We ran transition-state theory on HSE06-D3(BJ)//r²SCAN+rVV10 on the reaction O-H* + HfCl4 → O-HfCl3* + HCl at a full inhibitor layer of imidazole (bound by imidazole + OH* → C3H3N2* + H2O; 3.3 per nm²) on a-HfO2 (6.7 OH/nm²) (1.19 nm² cell, gas at 10 Pa) (remark: not checked against measurements; an unconfirmed saddle; one patch of a glass that a learned potential made; the separated products may be too high; with estimated vibrations) and found that its log10(r_net / s⁻¹) per site at 150 °C, competing reactions neglected is -0.8, its log10(r_net / s⁻¹) per site at 250 °C, competing reactions neglected is 1.8 and its log10(r_net / s⁻¹) per site at 350 °C, competing reactions neglected is 3.5.

When the reaction HfCl4 → HfCl3* + Cl* at a full inhibitor layer of 1,2-ethanedithiol (bound by ethanedithiol → C2H5S2* + ½ H2; 3.4 per nm²), less one molecule per cell, on bare W(110) (1.48 nm² cell, gas at 10 Pa) is calculated with transition-state theory on r²SCAN+rVV10 (remark: not checked against measurements; an unconfirmed saddle; the product can fall back, so it assumes a further step that takes 1 s; with estimated vibrations), the log10(r_net / s⁻¹) per site at 150 °C, competing reactions neglected is -4.4, the log10(r_net / s⁻¹) per site at 250 °C, competing reactions neglected is -3.5 and the log10(r_net / s⁻¹) per site at 350 °C, competing reactions neglected is -2.8.

We ran transition-state theory on r²SCAN+rVV10 on the reaction Hf(NMe2)4 → Hf(NMe2)3* + NMe2* (Hf(NMe2)4 = tetrakis(dimethylamido)hafnium) at a full inhibitor layer of pentanenitrile (bound by BuCN → C5H8N* + ½ H2; 2.5 per nm²) on clean Ru(0001) (1.57 nm² cell, gas at 10 Pa) (remark: not checked against measurements; an unconfirmed saddle; the inhibitors move aside, over an unknown barrier; the product can fall back, so it assumes a further step that takes 1 s; with estimated vibrations) and found that its log10(r_net / s⁻¹) per site at 150 °C, competing reactions neglected is -20.8, its log10(r_net / s⁻¹) per site at 250 °C, competing reactions neglected is -20.7 and its log10(r_net / s⁻¹) per site at 350 °C, competing reactions neglected is -20.6.

We ran transition-state theory on ωB97M-V//r²SCAN+rVV10 on the reaction O-H* + Ir(MeCp)(chd) → O-Ir(MeCp)(chd·H)* (Ir(MeCp)(chd) = (1,3-cyclohexadiene)(methylcyclopentadienyl)iridium) at a full inhibitor layer of (dimethylamino)trimethylsilane (bound by SiMe3(NMe2) + H* → SiC3H9* + C2H7N; 0.7 per nm²) on methylated amorphous SiO2 (a model of SiOCH), with 2.8 Si-CH3 and 1.4 OH per nm² (1.45 nm² cell, gas at 10 Pa) (remark: not checked against measurements; one patch of a glass that a learned potential made; the product can fall back, so it assumes a further step that takes 1 s; the slab may have a lower form; with estimated vibrations) and found that its log10(r_net / s⁻¹) per site at 150 °C, competing reactions neglected is -18.3, its log10(r_net / s⁻¹) per site at 250 °C, competing reactions neglected is -16.0 and its log10(r_net / s⁻¹) per site at 350 °C, competing reactions neglected is -15.9.

We ran transition-state theory on r²SCAN+rVV10 on the reaction C2H5S2* → C2H4 + HS* + S* at a full inhibitor layer of 1,2-ethanedithiol (bound by ethanedithiol → C2H5S2* + ½ H2; 3.4 per nm²) on clean TiN (100) facet (1.78 nm² cell) (remark: this method missed its lab check on layers' densities and losses; a structure isn't fully relaxed; faster ways of decomposing weren't searched; other bonds change too; the product can fall back, so it assumes a further step that takes 1 s; the products may lie far above their lowest places; the reference surface relaxed to a lower form; with estimated vibrations) and found that its log10(r_net / s⁻¹) per site at 150 °C, competing reactions neglected is -5.1, its log10(r_net / s⁻¹) per site at 250 °C, competing reactions neglected is -2.0, its log10(r_net / s⁻¹) per site at 350 °C, competing reactions neglected is -1.4 and its log10(r_net / s⁻¹) per site at 450 °C, competing reactions neglected is -1.0.

We ran transition-state theory on optB88-vdW//r²SCAN+rVV10 on the reaction C8H17S* + H2 → OctSH + H* at a full inhibitor layer of 1-octanethiol (bound by OctSH + OH* → C8H17S* + H2O; 4.5 per nm²) on a-Al2O3 (7.2 OH/nm²) (1.11 nm² cell, gas at 10 Pa) (remark: r2SCAN+rVV10 missed its lab check on layers' densities and losses; one patch of a glass that a learned potential made; the loss may only thin the layer; the slab has a lower form) and found that its log10(r_net / s⁻¹) per site at 150 °C, competing reactions neglected is -15.1, its log10(r_net / s⁻¹) per site at 250 °C, competing reactions neglected is -11.6, its log10(r_net / s⁻¹) per site at 350 °C, competing reactions neglected is -9.3 and its log10(r_net / s⁻¹) per site at 450 °C, competing reactions neglected is -7.6.

When the reaction [C6H6N]* + RuCpEt(CO)2 → Et* + [C6H6N]Ru(C5H5)(CO)2 (RuCpEt(CO)2 = dicarbonyl(cyclopentadienyl)(ethyl)ruthenium) at a full inhibitor layer of aniline (bound by aniline → C6H6N* + ½ H2; 5.4 per nm²), less one molecule per cell, on clean Cu(111) (1.48 nm² cell, gas at 10 Pa) is calculated with transition-state theory on rev-vdW-DF2//r²SCAN+rVV10 (remark: not checked against measurements; a lower path may exist; a surface atom is drawn up, over an unknown barrier; from a constrained structure, not a true saddle; the final products' energy is unknown; with estimated vibrations), the log10(r_net / s⁻¹) per site at 150 °C, competing reactions neglected is -44.1, the log10(r_net / s⁻¹) per site at 250 °C, competing reactions neglected is -36.0 and the log10(r_net / s⁻¹) per site at 350 °C, competing reactions neglected is -30.5.